Calculated properties

Crystal	Space group	Case	Functional	Efficiency of one zone of a flat lens at a wavelength of 532 nm [%]
tetragonal Sr4Ti3O10 (strontium titanium oxide)	I4/mmm	-	Meep, on r²SCAN with the gap of HSE06	40.2
cubic Mg3CdS4 (magnesium cadmium sulfide)	P-43m	-	Meep, on r²SCAN+rVV10 with the gap of HSE06	33.4
orthorhombic CaBi4O9 (calcium bismuth oxide)	Cmc21	-	Meep, on r²SCAN with the gap of HSE06	29.5
hexagonal SrBi2O(BO3)2	P63/m	-	Meep, on r²SCAN+rVV10 with the gap of HSE06	38.4
ferroelectric LiTaO3	R3c	-	Meep, on r²SCAN with the gap of HSE06	33.7
wolframite indium tantalate	-	gap: G0W0, wavelength: 532, pitch: 239, height: 266	Meep, on r²SCAN with the gap of G0W0 from r²SCAN	29.4
ZnS	R3m	-	Meep, on r²SCAN with the gap of HSE06	50.9
trigonal KNaTeO3	P-3	-	Meep, on r²SCAN with the gap of HSE06	16.1